Simulation summary

r2SCAN+rVV10 gives the band of the symmetric C-H stretch of CH3 bonded to Al (2 modes per cell) at the reacting site after the step Si-H* + AlMe3 → Si-AlMe2* + CH4 on (2×1)-reconstructed Si(100) surface with each dimer atom capped by a single H (1.2 nm² per periodic cell) (remark: not checked against measurements; this method's intensities are noisy on Si and Ge, and weak ones by twofold or more; the product may have lower forms) an infrared intensity (per cell, field normal to the surface) of 5.5 km/mol.
HSE06-D3(BJ) gives the band of the wag of NH2 bonded to Si (mixed with the Si-N stretch of NH2 bonded to Si; 2 modes per cell) at the reacting site after the step N-H* + HfCl4 → N-HfCl3* + HCl on α-cristobalite SiO2(101) with 4.9 NH2 per nm² (1.6 nm² cell) (remark: not checked against measurements; one of several forms of this termination; the product may have lower forms; less sure, as it couples to atoms that were held) an infrared intensity (per cell, field normal to the surface) of 9.3 km/mol.